- Hf<sub>3</sub>TaC<sub>2</sub>N<sub>2</sub> (P4/mmm, No. 123): r²SCAN+SOC ΔE<sub>f</sub> -1.4 eV/atom
- K<sub>6</sub>O<sub>2</sub>Te (P-31m, No. 162): r2SCAN meta-GGA theoretical direct gap E<sub>g</sub>,dir 1.267 eV